DFT results

SiI3CH3 adsorbed on Si/Ti-terminated Ti5Si3(0001) was studied in detailed balance with unit sticking on r2SCAN+rVV10//rev-vdW-DF2 (remark: the same calculation in rev-vdW-DF2 missed its lab check on binding energies; run without spin, with rev-vdW-DF2's change with spin added; the program warned about an electronic state; some starts fell apart, so it may be short-lived), where its log10 of the desorption rate constant in s⁻¹ at 200 °C equals -1.1, its log10 of the desorption rate constant in s⁻¹ at 300 °C equals 2.1 and its log10 of the desorption rate constant in s⁻¹ at 400 °C equals 4.3.
Al(acac)(CH3)2 adsorbed on Al/Cu-terminated θ-CuAl2(101) (acac: acetylacetonate) was studied in detailed balance with unit sticking on rev-vdW-DF2 (remark: this method missed its lab check on binding energies), where its log10 of the desorption rate constant in s⁻¹ at 200 °C equals 8.0, its log10 of the desorption rate constant in s⁻¹ at 300 °C equals 10.1 and its log10 of the desorption rate constant in s⁻¹ at 400 °C equals 11.5.